DFT results

4H-silicon carbide, carbon-boron pair (C_Si–B_Si), 4H polytype, charge +1, C1 symmetry, local vibrational mode: the 3rd highest of 5 found about its light atoms, mostly of atoms other than the defect's C and B, in a phonon gap
functional: r²SCAN
remark: its lab check passed, but had no case like this; the structure may be metastable in r2SCAN; the structure changed as it relaxed; further local modes may be missing
change in harmonic wavenumber when one carbon-12 atom 1.85 Å from the defect's carbon is replaced by carbon-13: -13.6 cm^-1

monoclinic hafnium oxide [P21/c], titanium-carbon pair (Ti_Hf–C_O), charge +4, at a 3-fold site of O, C1 symmetry, local vibrational mode: the highest of 3, mainly a stretch of O-C
functional: r²SCAN
remark: its lab check passed, but had no case like this
¹²C→¹³C isotope shift of the harmonic frequency for the defect's C atom: -32.1 cm^-1
¹⁶O → ¹⁸O isotope shift of the harmonic frequency for an O atom 1.29 Å from the defect C atom: -26.4 cm^-1

alpha-quartz silica, sodium-nitrogen pair (Na_i–N_O), charge +1, C1 symmetry, local vibrational mode: the 2nd highest of 2, an asymmetric Si-N-Si stretch, in a phonon gap
functional: r²SCAN
remark: its lab check passed, but had no case like this
isotopic shift in harmonic frequency on replacing the defect's ¹⁴N with ¹⁵N: -16.8 cm^-1
change in harmonic vibrational frequency on ¹⁸O labelling of a neighbouring ¹⁶O atom: -25.5 cm^-1

diamond cubic Si [Fd-3m], interstitial N, charge 0, Cs symmetry, local vibrational mode: the 2nd highest of 4
functional: r²SCAN
isotopic shift in harmonic frequency on replacing the defect's ¹⁴N with ¹⁵N: -19.0 cm^-1

beta-Si3N4 [P63/m], C on Si's site next to Ge on Si's site, charge -1, C1 symmetry, local vibrational mode: the only one found about its light atoms, mostly of atoms other than the defect's C, in a phonon gap
functional: r²SCAN
remark: its lab check passed, but had no case like this; the defect has a further local mode, which wasn't calculated
¹²C→¹³C isotope shift of the harmonic frequency for the defect's C atom: -0.8 cm^-1
harmonic ¹⁴N → ¹⁵N isotope shift for an N atom 1.43 Å from the defect C atom: -7.5 cm^-1

wurtzite gallium nitride, hydrogen-magnesium pair (H_i–Mg_Ga), charge 0, Cs symmetry, local vibrational mode: the highest of 4, mainly a stretch of N-H
functional: r²SCAN
harmonic frequency shift on replacing the defect's hydrogen with deuterium: -894.1 cm^-1
harmonic H/D frequency ratio with the defect's H replaced by D: 1.369
harmonic ¹⁴N → ¹⁵N isotope shift for an N atom 1.03 Å from the defect H atom: -7.1 cm^-1

sapphire (alumina), hydrogen-hafnium pair (H_i–Hf_Al), charge 0, C3 symmetry, local vibrational mode: the 2nd highest of 2, 2-fold degenerate
functional: r²SCAN
harmonic frequency shift on replacing the defect's hydrogen with deuterium: -327.7 cm^-1
harmonic H/D frequency ratio with the defect's H replaced by D: 1.359